non-crystalline Al$_{2}$O$_{3}$ layer over a non-crystalline SiO$_{2}$ underlayer, O atom (bonded to 2 Al at 1.68 to 1.74 Å with an angle of 125°; 2.1 Å from the defect's centre; 1.7 Å into the amorphous Al2O3 from the interface) at an O vacancy (charge +2; 0.5 Å into the amorphous Al2O3 from the interface) in a stack by r²SCAN ΔSCF on HSE06 geometries (remark: atoms' shifts narrowly missed their lab check; one small model of the interface; includes a wider rearrangement of the stack) -> core-level O 1s binding-energy shift (relative to the same atom without the defect) -1.48 eV
amorphous In-Ga-Zn oxide (In:Ga:Zn = 1:4:1), O atom (of a hydroxyl; neighbours Zn at 2.01 Å (which has 4 O), In at 2.27 Å (5 O), In at 2.62 Å (7 O); H at 0.970 Å; 0.97 Å from the defect) at interstitial H (charge +1; as a hydroxyl; nearest metals Zn at 2.4 Å, In at 2.7 Å, In at 2.8 Å, Zn at 2.9 Å and Ga at 3.2 Å) by r²SCAN ΔSCF (remark: a learned potential made the glass; without the cell's charged background, about 0.2 eV higher per unit of positive charge) -> core-level O 1s binding-energy shift (relative to its element's mean in the defect-free film) 1.83 eV
amorphous In-Zn mixed oxide with a molar In-to-Zn ratio of 5:1, O atom (of a hydroxyl; neighbours In at 2.17 Å (which has 5 O), In at 2.25 Å (6 O), In at 2.28 Å (6 O); H at 0.995 Å; 0.99 Å from the defect) at interstitial H (charge -1; as a hydroxyl; nearest metals In at 2.6 Å, In at 2.6 Å, In at 2.7 Å, Zn at 2.9 Å and In at 2.9 Å) by HSE06 ΔSCF on r²SCAN geometries (remark: a learned potential made the glass; it may ionize in a larger cell; metals trap two of the electrons, and in HSE06 such forms are almost never as stable as charge +1; includes a lasting rearrangement of the glass; without the cell's charged background, about 0.2 eV higher per unit of positive charge) -> core-level O 1s binding-energy shift (relative to its element's mean in the defect-free film) 1.62 eV
non-crystalline HfO$_{2}$ layer over a non-crystalline In$_{2}$O$_{3}$ underlayer, O atom (bonded to 3 In at 2.02 to 2.05 Å; 3.1 Å from the defect's centre; 3.0 Å into the amorphous In2O3 from the interface) at an In vacancy with added 3 H (charge +2; 3.5 Å into the amorphous In2O3 from the interface) in a stack by PBEsol ΔSCF on HSE06 geometries (remark: atoms' shifts narrowly missed their lab check; one small model of the interface; includes a wider rearrangement of the stack) -> core-level O 1s binding-energy shift (relative to the same atom without the defect) -0.23 eV, initial-state part of the O 1s shift (relative to the same atom without the defect) -0.38 eV, final-state (screening) part of the O 1s shift (relative to the same atom without the defect) 0.15 eV
amorphous In-Ga mixed oxide with a molar In-to-Ga ratio of 1:1, O atom (neighbours Ga at 1.83 Å (which has 4 O), Ga at 1.92 Å (4 O), Ga at 1.96 Å (3 O); 3.3 Å from the defect) at an O vacancy (charge 0; the missing O was bonded to 3 In and 1 Ga; nearest metals Ga at 1.6 Å, In at 2.1 Å, In at 2.6 Å, In at 2.6 Å and Ga at 3.6 Å) by HSE06 ΔSCF on r²SCAN geometries (remark: not checked against measurements; a learned potential made the glass) -> core-level O 1s binding-energy shift (relative to its element's mean in the defect-free film) 0.80 eV
amorphous mixed oxide of indium, gallium and zinc in the atomic proportions 1:1:2, O atom (of a hydroxyl; neighbours Zn at 2.08 Å (which has 5 O), In at 2.10 Å (5 O), Zn at 2.22 Å (4 O); H at 1.016 Å; 1.02 Å from the defect) at interstitial H (charge -1; as a hydroxyl; nearest metals Zn at 2.2 Å, In at 2.4 Å, Zn at 2.4 Å, Zn at 2.7 Å and Zn at 3.0 Å) by HSE06 ΔSCF on r²SCAN geometries (remark: a learned potential made the glass; it may ionize in a larger cell; metals trap two of the electrons, and in HSE06 such forms are almost never as stable as charge +1; without the cell's charged background, about 0.2 eV higher per unit of positive charge) -> core-level O 1s binding-energy shift (relative to its element's mean in the defect-free film) 0.10 eV
hexagonal lanthanum sesquioxide (P-3m1), vacancy–Al defect pair (V$_{\mathrm{O}}$–Al$_{\mathrm{La}}$), charge 0, on the O site with 4 La at 2.37 to 2.45 Å, atom: O with 5 La at 2.38 to 2.87 Å, 3.4 Å from the defect by r²SCAN ΔSCF (remark: such values missed their lab check) -> core-level O 1s binding-energy shift (relative to the same site in the perfect crystal) -0.30 eV, core-level O 1s binding-energy shift (relative to the mean over O's sites in the perfect crystal) -0.56 eV, initial-state part of the O 1s shift (relative to the same site in the perfect crystal) -0.32 eV, final-state (screening) part of the O 1s shift (relative to the same site in the perfect crystal) 0.02 eV
low-density amorphous InGaZnO$_{4}$ (5.24 g/cm³), O atom (of a hydroxyl; neighbours Ga at 1.88 Å (which has 4 O), In at 2.18 Å (6 O); H at 0.969 Å; 0.97 Å from the defect) at interstitial H (charge +1; as a hydroxyl; nearest metals Ga at 2.4 Å, In at 2.6 Å, Zn at 2.7 Å, Ga at 2.9 Å and Zn at 3.4 Å) by HSE06 ΔSCF on r²SCAN geometries (remark: a learned potential made the glass; without the cell's charged background, about 0.2 eV higher per unit of positive charge) -> core-level O 1s binding-energy shift (relative to its element's mean in the defect-free film) 2.20 eV
hydroxylated (-111) surface of monoclinic ZrO$_{2}$ with 4.5 bridging OH groups per nm², O atom (bonded to C, and to Zr of the surface) of intact adsorbed tricarbonyl(1,3-cyclohexadiene)ruthenium, θ = 0.75 nm⁻² by HSE06 ΔSCF on r²SCAN+rVV10 geometries (remark: not checked against measurements) -> core-level O 1s binding-energy shift (relative to O bonded to C in gaseous Ru(chd)(CO)3) -0.52 eV
amorphous In-Zn mixed oxide with a molar In-to-Zn ratio of 1:1, O atom (of those within 4 Å) whose 1s level changes most at an O vacancy holding one H (charge -1; with two electrons trapped on metals) by r²SCAN ΔSCF (remark: not checked against measurements; a learned potential made the glass; without the cell's charged background, about 0.2 eV higher per unit of positive charge; most sites may ionize in a larger cell; some sites aren't minima in HSE06; most sites are probably less stable than at charge +1) -> core-level O 1s binding-energy shift (relative to its element's mean in the defect-free film, mean over 18 sites) -0.34 eV, core-level O 1s binding-energy shift (relative to its element's mean in the defect-free film, lowest of 18 sites) -1.43 eV, core-level O 1s binding-energy shift (relative to its element's mean in the defect-free film, highest of 18 sites) 0.31 eV, core-level O 1s binding-energy shift (relative to its element's mean in the defect-free film, mean over the 8 sites where it's bonded to 2 In and 2 Zn) -0.33 eV, core-level O 1s binding-energy shift (relative to its element's mean in the defect-free film, mean over the 3 sites where it's bonded to 3 In and 1 Zn) -0.07 eV, core-level O 1s binding-energy shift (relative to its element's mean in the defect-free film, mean over the 4 sites where it's bonded to 1 In and 3 Zn) -0.51 eV
Al2O3 on 4H-SiC(0001), O atom (bonded to 3 Al at 1.81 to 1.96 Å; 4.8 Å from the defect's centre; 4.0 Å into the amorphous Al2O3 from the interface at the C face (000-1) of 4H-SiC) at an O vacancy (charge 0; 1.8 Å into the amorphous Al2O3 from the interface at the C face (000-1) of 4H-SiC) in a stack by HSE06 ΔSCF (remark: atoms' shifts narrowly missed their lab check; one small model of the interface) -> core-level O 1s binding-energy shift (relative to the mean line inside the amorphous Al2O3 without the defect) 0.01 eV
monoclinic hafnium(IV) oxide, Sr–Si defect pair (Sr$_{\mathrm{Hf}}$–Si$_{\mathrm{Hf}}$), charge -2, atom: O with 1 Si at 1.66 Å, 1 Hf at 2.08 Å and 1 Sr at 2.41 Å, 1.7 Å from the defect by HSE06 ΔSCF on r²SCAN geometries (remark: such values missed their lab check) -> core-level O 1s binding-energy shift (relative to the same site in the perfect crystal) 0.10 eV, core-level O 1s binding-energy shift (relative to the mean over O's sites in the perfect crystal) -0.15 eV